Simulation summary

When a Si dangling bond (backed by three Si, a centre of the Pb family) near the interface of SiO2 on a Si(110) substrate (depth in Si = 1.0 Å, relative to interface 1) is calculated with HSE06 (remark: one site in one model; this method failed its lab check), the thermodynamic transition level ε(+1/0) relative to the Si valence band maximum is 0.08 eV, the Ec − E(+1/0), Si is 1.05 eV, the +1/0 CTL referenced to the VBM of amorphous SiO2 is 3.61 eV, the depth of the (+1/0) defect level below the conduction band edge of amorphous SiO2 is 3.86 eV, the thermodynamic transition level ε(0/-1) relative to the Si valence band maximum is 0.93 eV and the Ec − E(0/-1), Si is 0.20 eV.
We ran HISS on an O vacancy near the interface of HfO2 on SiO2 on Si(001) (SiO2 side of interface 1 between the upper Si(001) surface and amorphous SiO2, depth 0.1 Å, site coordinated to 2 Si) (remark: one site in one model; one charge is only metastable; the same calculation in HSE06 missed its lab check) and found that its thermodynamic transition level ε(0/-1) relative to the Si valence band maximum is 3.49 eV, its thermodynamic transition level ε(0/-2) relative to the Si valence band maximum is 2.69 eV and its thermodynamic transition level ε(-1/-2) relative to the Si valence band maximum is 1.89 eV.